Calculated properties

α-Al2O3 in R-3c, In on Al's site, net spin 1 μB at charge -1 and 0 μB at charge -2
functional: DFT (r2SCAN)
remark: one charge is never the lowest (negative U); such energies were too low in their lab check
optical ionization energy (vertical) for electron detrapping from charge -2: 1.92 eV
photon energy of vertical emission on hole capture at charge -2, if radiative: 5.23 eV

bare Al(111), C atom (bonded to 3 H and N; one of 6 alike) of intact adsorbed HfCp(NMe2)3, coverage 0.91 per nm²
functional: PBEsol ΔSCF on r²SCAN+rVV10 geometries
remark: its lab check passed, but had no case like this; the hole is probably overscreened in this small cell; a charge-transfer final state, so the main line may lie higher
EB(C 1s) (EF = 0, calibrated to one experimental line): 287.03 eV

Br-substituted ZnO (P63mc, O-site dopant fraction 1.39%, dopant density 5.9×10²⁰ cm⁻³), periodic array of neutral dopants, at the undoped r2SCAN lattice
functional: DFT (r2SCAN)
remark: not checked against measurements
SOC-induced change in EF − E_CBM (undoped host, rigid-band approximation, same electron concentration): 0.000 eV

wurtzite GaN, beryllium at the gallium position adjacent to beryllium at the gallium position, charge -1, Cs symmetry
functional: DFT (r2SCAN)
average distance to 3 neighbouring N atoms from the defect Be whose closest N is nearer: 1.711 angstrom
average Be–N bond length (4 bonds) for the defect Be atom farther from its nearest N: 1.803 angstrom
net μ_spin: 1 Bohr magnetons

amorphous oxide with a metal composition of In:Ga:Zn = 5:1:6, O atom (neighbours In at 2.09 Å (which has 5 O), Zn at 2.15 Å (4 O), Zn at 2.16 Å (5 O), In at 2.26 Å (6 O)), defect-free, quenched sample 5
functional: LAK ΔSCF on r²SCAN geometries
remark: not checked against measurements; a learned potential made the glass
EB(O 1s) − ⟨EB(O 1s, defect-free film)⟩: 0.03 eV

gaseous ZnCl(StBu), name: (tert-butanethiolato)chlorozinc
functional: binary-encounter-Bethe (BEB) theory on G0W0 levels//ωB97X-D3(BJ)
remark: not checked against measurements
electron-impact ionization rate constant (Maxwellian EEDF, Te = 2 eV): 5.5e-16 m³/s
electron-impact ionization rate constant (Maxwellian EEDF, Te = 3 eV): 4.5e-15 m³/s
electron-impact ionization rate constant (Maxwellian EEDF, Te = 5 eV): 2.9e-14 m³/s
electron-impact ionization rate constant (Maxwellian EEDF, Te = 10 eV): 1.5e-13 m³/s

Mo(110)/wz-Al0.67Sc0.33N(0001)/Mo(110) heterostructure under short-circuit conditions, 8 cation planes thick, ordered alloy with zigzag chains of the rarer cation, bcc Mo strained to fit the film, single domain, with Mg in place of all the outermost cations at its top interface, polarized away from the top interface, at the interface that the polarization points away from
functional: r²SCAN+rVV10
remark: not checked against measurements
interfacial N–Mo contact density (N in the film, Mo in the electrode): 25.3 per nm²
minimum distance between N in the film and Mo in the electrode: 1.88 angstrom
interatomic distance averaged over N(film)···Mo(electrode) contacts: 2.17 angstrom
interfacial Mg–Mo contact density (Mg in the film, Mo in the electrode): 28.9 per nm²
minimum distance between Mg in the film and Mo in the electrode: 2.66 angstrom
interatomic distance averaged over Mg(film)···Mo(electrode) contacts: 3.05 angstrom

amorphous oxide of In and Zn in the atomic ratio 2:1, In atom (bonded to 4 O; 2.90 Å from the defect) at interstitial H (charge -1; as a hydroxyl; nearest metals Zn at 2.1 Å, Zn at 2.4 Å, In at 2.7 Å, In at 2.8 Å and In at 2.9 Å)
functional: DFT (r2SCAN)
remark: such values missed their lab check, which had only other elements; a learned potential made the glass; it may ionize in a larger cell; metals trap two of the electrons, and in HSE06 such forms are almost never as stable as charge +1
¹¹⁵In quadrupolar coupling constant C_Q: -350 MHz
EFG tensor asymmetry: 0.47

freestanding ZrO2 membrane with (101) faces and 6 cation layers, derived from the tetragonal P42/nmc polymorph, indexed on a 3.6 × 3.6 × 5.2 Å cell, bare, doped with 1 La for Zr and 1 F for O per 45 Å² cell, dopants in the middle layers
functional: one-shot HSE06 on r²SCAN+rVV10 orbitals and geometries
remark: not checked against measurements
E_sol(La), hexagonal La2O3 and HF consumed, monoclinic ZrO2 and H2O released: -0.757 eV per La

zinc-blende GaP in F-43m, Au on Ga's site, charge -1, spin 1/2, about Cs symmetry
functional: PBEsol on HSE06 geometries
sum of Au atomic spin populations: 0.19 electrons
sum of Ga atomic spin populations: 0.13 electrons
sum of P atomic spin populations: 0.69 electrons

ferroelectric o-phase (Pca21) HfO2 (001) layer between two grounded Ti-terminated TiB2 (0001) contacts, 8 cation planes thick, AlB2-type TiB2 strained to fit the film, abrupt single-domain model, polarization counted from cubic fluorite
functional: TASK on r²SCAN+rVV10 geometries
remark: the same calculation in r2SCAN+rVV10 missed its lab check; includes any change in the interface's bonding
ferroelectric modulation of the electron barrier height (polarisation away from minus towards the electrode): 0.61 eV

one N2 molecule on suspended monolayer 1H-MoS2 with a single-ring hole, three Mo and three S columns in top view removed, chemisorbed
functional: rev-vdW-DF2 on r²SCAN+rVV10 geometries
remark: one such state, which may not be the lowest
largest opposing on-site moment, absolute value inside the PAW augmentation sphere: 0.33 Bohr magnetons
largest site-projected magnetic moment, absolute value within its PAW sphere: 0.33 Bohr magnetons

polar orthorhombic (Pca21) HfO2 with C on 3.12% of the anion sites and compensating vacancies on 3.12% of the O sites, stress-free, Hf32C2O60 cell
functional: DFT-PBEsol
remark: not checked against measurements
⟨ε∞⟩: 5.88

zinc-blende GaAs in F-43m, No. 216, gallium vacancy adjacent to tellurium at the arsenic position, charge -1, spin 1/2, about Cs symmetry, nucleus: As with 4 Ga at 2.45 to 2.48 Å, 4.06 Å from the atom with the most spin, mean of 2 alike
functional: DD-PBE0 on HSE06 geometries
remark: sensitive to the k-mesh
⁷⁵As nuclear quadrupole coupling constant: 10.9 MHz
N↑ − N↓ in the atom's Voronoi cell: 0.045 electrons

reaction Ni(CH2CHCH2)2(g) + 17/2 O2(g) → Ni(s) + 6 CO2(g) + 5 H2O(g)
functional: ωB97M-V with measured sublimation enthalpies
remark: this method missed its lab check
reaction enthalpy at 298 K: -38.78 eV

WZ Zn0.67Mg0.33O(0001) between (0001)-oriented rhenium plates with no voltage across them, 8 cation planes thick, ordered alloy with zigzag chains of the rarer cation, hcp Re strained to fit the film, single domain
functional: PBEsol with a finer k-mesh on r²SCAN+rVV10 geometries
remark: the same calculation in HSE06 missed its lab check; an interface reacted; a band edge is near the Fermi level in r2SCAN+rVV10, so carriers may spill into the film
electron barrier height for polarization directed away from the interface: -0.59 eV
electron Schottky barrier height with polarization pointing toward the interface: 0.19 eV
hole barrier height for polarization directed away from the interface: 2.20 eV
p-type SBH (polarization into the interface): 1.42 eV

a-InGaZnO4 cooled at a rate of 3 × 10¹² K/s, O atom (bonded to 1 In and 2 Ga; 3.09 Å from the defect) at an O vacancy (charge 0; the missing O was bonded to 1 In, 1 Ga and 1 Zn; nearest metals Ga at 1.6 Å, Zn at 1.6 Å, In at 1.9 Å, Ga at 3.5 Å and Ga at 3.6 Å)
functional: HSE06 on r²SCAN geometries
remark: such values missed their lab check; a learned potential made the glass
nuclear quadrupole coupling constant C_Q of ¹⁷O: 6.02 MHz

germanium-silicon bond oxidation by an aqueous etchant of H2O2 plus HF in the Ge(SiH3)3-SiH3 cluster used to model SiGe, 3 further explicit waters, etchant at 1 mol/L, its parts already together, multistep oxidation
functional: PBE0-D3(BJ)/SMD//B3LYP-D4
remark: this method missed its lab check; ωB97M-V's barriers for Ge and SiGe are far above those from measured etch rates
ΔG‡ at 25 °C (maximum rise in G from the reactants or any prior minimum): 105.9 kJ mol⁻¹
log10 of the reaction rate per bond in 1/s from the Eyring equation at 25 °C with the preassociated etchant complex at 1 M: -5.8

hexagonal intermetallic AuSn in P63/mmc, No. 194, NiAs-type structure, in shear on (0001) along [2-1-10], other stresses relaxed
functional: DFT-PBEsol
shear stress based on instantaneous area at a shear strain γ of 1.4%: 0.43 GPa
shear stress based on instantaneous area at a shear strain γ of 3.5%: 1.04 GPa
shear stress based on instantaneous area at a shear strain γ of 7%: 1.96 GPa
shear stress based on instantaneous area at a shear strain γ of 10.5%: 2.91 GPa
shear stress based on instantaneous area at a shear strain γ of 14%: 3.72 GPa

AlN(0001) with NH2 on three in four of the top Al atoms and NH3 on the rest, one impact of a neutral 25 eV Ar atom, incident along the normal, on a line that passes 0.88 Å from H 0.5 Å above the top and 0.77 Å from H 0.3 Å above the top, slab at 0 K, depths below the host's highest atom, negative above it
functional: r²SCAN molecular dynamics
remark: the total energy wasn't well conserved; one trajectory, not a mean
instantaneous slab kinetic energy (t = 276.6 fs): 6.37 eV

product complex of the gas-phase protonolysis Sb(N(CH3)2)3 + CH3OH → Sb(N(CH3)2)2(CH3O) + HN(CH3)2, singlet
functional: ωB97X-D3(BJ)
r_H–N (bond formed during the reaction): 1.01 angstrom
H–N Mayer BO (bond made in the reaction): 0.96

polar orthorhombic (Pca21) HfO2 with La on 3.12% of the cation sites, Y on 3.12% of the cation sites and compensating vacancies on 1.56% of the O sites, stress-free, one quasi-random Hf30LaYO63 cell
functional: r²SCAN+rVV10
remark: not checked against measurements
⟨ε∞⟩: 4.70

monoclinic Ga2O3, phosphorus at the oxygen position, on the O site with 4 Ga neighbours at a mean 2.01 Å, net spin 0 μB at charge +5 and 1 μB at charge +4
functional: HISS
remark: it has rearranged away from the named sites; the same atoms are lower as another defect; one charge is never the lowest (negative U); an unsure charge correction; the host also self-traps holes; such barriers missed their lab check, and real ones can be far lower
classical thermal barrier for hole capture from the 1D configuration-coordinate model, starting charge state +4: 0.24 eV

HBr adsorbed on bare WC(0001), ending in W, coverage 1.14 per nm², intact
functional: rev-vdW-DF2
remark: at best metastable, as a reacted form is lower in r2SCAN+rVV10
minimum Br-W distance between adsorbate Br and surface W: 2.75 angstrom

an antiparallel bilayer of CdI2-type CaBr2 in AbC AcB stacking, sites lettered from the bottom, anions in capitals
functional: DFT (LDA)
remark: not checked against measurements
calculated band gap: 4.4 eV

a rearranged form of hydroxylated tetragonal SrTiO3(001), SrO-ended, with OH that bridge two Sr and lattice OH, after adsorbing 5.0 HCl per nm², 1.21 nm² cell
functional: HSE06//r²SCAN+rVV10
remark: a rebuilt layer, which a real surface needn't reach
vacuum-level shift ΔE_vac from the unmodified surface, with the slab-interior potential as reference: 1.51 eV

tetragonal SnO2 (tin oxide) in P42/mnm, No. 136, rutile-type structure, in shear on (001) along [010], other stresses relaxed
functional: DFT (r2SCAN)
shear stress based on instantaneous area at a shear strain γ of 21%: 18.2 GPa
shear stress based on instantaneous area at a shear strain γ of 24.5%: 20.4 GPa
shear stress based on instantaneous area at a shear strain γ of 28%: 22.6 GPa
shear stress based on instantaneous area at a shear strain γ of 31.5%: 24.6 GPa
shear stress based on instantaneous area at a shear strain γ of 35%: 25.8 GPa
shear stress based on instantaneous area at a shear strain γ of 35.9%: 25.5 GPa

thermal ALD of ZrSi2 on Si-terminated ZrSi2(021) (axes c < a < b) from ZrCl4, then SiH3CH3, doses: 10 Pa for 2 s then 100 Pa for 10 s, with 5 s purges
functional: a mean-field microkinetic model on r²SCAN+rVV10//rev-vdW-DF2 (worse than guessing on published processes)
remark: this model missed its lab check; saturation is unsure, as dense layers rebuild the surface; no growth of ZrSi2, with solid C favoured; that may be false, as this functional puts deposition too far uphill
net per-cycle Si growth at 300 °C: 0.00 atoms/nm²
net per-cycle Zr growth at 300 °C: 0.00 atoms/nm²
net per-cycle Si growth at 400 °C: 0.00 atoms/nm²
net per-cycle Zr growth at 400 °C: 0.00 atoms/nm²

amorphous oxide of In and Ga in the atomic ratio 1:5, O atom (bonded to 3 Ga; 3.04 Å from the defect) at an O vacancy holding one H (charge +1; as H on metal; the missing O was bonded to 3 Ga; nearest metals Ga at 1.9 Å, Ga at 2.1 Å, Ga at 2.4 Å, Ga at 3.4 Å and Ga at 3.6 Å)
functional: HSE06 on r²SCAN geometries
remark: such values missed their lab check; a learned potential made the glass; includes a lasting rearrangement of the glass
nuclear quadrupole coupling constant C_Q of ¹⁷O: 7.14 MHz

NbSi2 in P6222, Cu on Si's site
functional: DFT (r2SCAN)
remark: not checked against measurements
dissolution energy of Cu with elemental bulk Cu and Si as reference states: 1.16 eV

free-standing (101) slab of polar orthorhombic (Pca21) HfO2 with 8 cation layers, polar axis c, with 5 H2O taken up on each face per 36 Å² cell
functional: one-shot HSE06 on r²SCAN+rVV10 orbitals and geometries
remark: not checked against measurements; the lowest empty level may be a vacuum state; some molecules are loosely bound and turn easily; sensitive to the arrangement of H; the k-mesh can miss a band edge
depth of the conduction band minimum below the vacuum level of the positive polar face: 0.62 eV
χ (P⁻ surface): 4.68 eV
calculated band gap (counting any surface states): 3.8 eV

gaseous SiF3(OCH2CF3), name: trifluoro(2,2,2-trifluoroethoxy)silane
functional: binary-encounter-Bethe (BEB) theory on G0W0 levels//ωB97X-D3(BJ)
remark: not checked against measurements
electron energy at the ionization cross section maximum: 112 eV